| formula | space group | theory | result |
|---|---|---|---|
| AlGeTe3 | R-3 | r²SCAN | bulk modulus B_0 21 GPa |
| AgO6V2 | P-1 | r²SCAN | crystallographic density D_x 4.86 g/cm^3; E_compound − E_competing phases 16 meV atom⁻¹; cohesion energy 5.22 eV per atom |
| BaMg2Se3 | Cmcm | r2SCAN+rVV10 | crystallographic density D_x 4.56 g/cm^3; E_compound − E_competing phases 49 meV atom⁻¹; cohesion energy 4.06 eV per atom |
| Co4Hf3Si4 | Immm | r²SCAN | shear modulus of elasticity 123 GPa; modulus of elasticity 304 GPa |
| LuP3O9 | Cc | r²SCAN | high-frequency dielectric constant 2.47; frequency of the lowest Γ-point optical mode 61 1/cm; max. Gamma-point phonon frequency (incl. LO/TO splitting) 1332 1/cm; mean polar phonon frequency 220 1/cm |
| CaMn2F6 | P42/mnm | r2SCAN+U | magnetic moment 0.0 μ_B/atom |
| holmium orthoarsenate | I41/amd | r²SCAN | κ_lat along the a axis at 300 K from the phonon Boltzmann equation in r2SCAN 10.16 W/(m·K); lattice thermal conductivity along the b axis at 300 K (BTE, r2SCAN) 10.16 W/(m·K); lattice thermal conductivity along the c axis at 300 K (BTE, r2SCAN) 12.95 W/(m·K); phonon mean free path at 50% cumulative lattice thermal conductivity at 300 K (BTE, r2SCAN) 52.3 nm; direction-averaged phonon thermal conductivity of the isotopically pure crystal at 300 K from the Boltzmann transport equation with r2SCAN 11.10 W/(m·K); Γ_4ph/Γ_total of heat-carrying phonons at 300 K (r2SCAN, BTE) 5.0 % |
| AlTbZn | P63/mmc | r²SCAN | heat of formation -0.5 eV per atom |